{"compound": "Li4CrO5", "space_group": "C2/c", "method": "r2SCAN+rVV10", "elastic shear modulus [GPa]": 41, "E-modulus [GPa]": 105}
{"compound": "trigonal Lu3SeS2", "space_group": "No. 164", "method": "r2SCAN meta-GGA", "elastic shear modulus [GPa]": 45, "E-modulus [GPa]": 118}
{"compound": "LaCoGe2", "space_group": "Cmcm", "method": "r2SCAN meta-GGA", "elastic shear modulus [GPa]": 54, "E-modulus [GPa]": 136}
{"compound": "tetragonal AgCd2InSe4", "space_group": "No. 121", "method": "r2SCAN meta-GGA", "elastic shear modulus [GPa]": 14, "E-modulus [GPa]": 39}
{"compound": "Fe2Si3", "space_group": "P-3m1", "method": "r2SCAN meta-GGA", "elastic shear modulus [GPa]": 118, "E-modulus [GPa]": 302}
{"compound": "orthorhombic Ca5Zn6", "space_group": "No. 65", "method": "r2SCAN meta-GGA", "elastic shear modulus [GPa]": 14, "E-modulus [GPa]": 38}
{"compound": "tetragonal Sc2Ni2In", "space_group": "No. 127", "method": "DFT (PBEsol)", "elastic shear modulus [GPa]": 48, "E-modulus [GPa]": 125}
{"compound": "A15 Zr3Sn", "method": "r2SCAN meta-GGA", "elastic shear modulus [GPa]": 48, "E-modulus [GPa]": 126}
{"compound": "hexagonal TlHf3N2", "space_group": "No. 194", "method": "r2SCAN meta-GGA", "elastic shear modulus [GPa]": 100, "E-modulus [GPa]": 253}
{"compound": "BaSr2In6O12", "space_group": "P-6", "method": "r2SCAN meta-GGA", "elastic shear modulus [GPa]": 65, "E-modulus [GPa]": 168}
{"compound": "CdSb2O4", "space_group": "P42/mbc", "method": "r2SCAN meta-GGA", "elastic shear modulus [GPa]": 12, "E-modulus [GPa]": 33}
{"compound": "Sr4ZnSi3", "space_group": "Pmm2", "method": "r2SCAN meta-GGA", "elastic shear modulus [GPa]": 28, "E-modulus [GPa]": 67}